Within rev-vdW-DF2, O-for-Si substitution at one site 4.5 Å below the Si-terminated hexagonal MoSi₂(101̄1) surface (O relaxes off the site) is found to have a shortest O–Mo distance of 2.20 Å.